Simulation summary

orthorhombic K<sub>2</sub>HgCl<sub>4</sub>·H<sub>2</sub>O (Pbam) | DFT-r2SCAN | one-dimensional rms displacement of K atoms at 298 K: 0.169 angstrom | one-dimensional rms displacement of Hg atoms at 298 K: 0.189 angstrom | one-dimensional rms displacement of O atoms at 298 K: 0.194 angstrom | one-dimensional rms displacement of H atoms at 298 K: 0.217 angstrom | one-dimensional rms displacement of Cl atoms at 298 K: 0.166 angstrom
tetragonal Si<sub>3</sub>C (P-4m2) | DFT-r2SCAN | one-dimensional rms displacement of Si atoms at 298 K: 0.068 angstrom | one-dimensional rms displacement of C atoms at 298 K: 0.069 angstrom